CmWO3N [Cc, no. 9], species: N2, start: crystal by r²SCAN+rVV10 => mass loss as N2 in the first decomposition step 0.9 %